When one Si atom on free-standing monolayer h-BN with a divacancy (where it lands) is calculated with r2SCAN+rVV10, the harmonic frequency of the adsorbate's highest mode (frozen substrate) is 476 cm^-1, the 2nd highest harmonic vibrational frequency of the guest (sheet fixed) is 468 cm^-1 and the 3rd highest harmonic normal-mode frequency of the guest with all host atoms frozen is 226 cm^-1.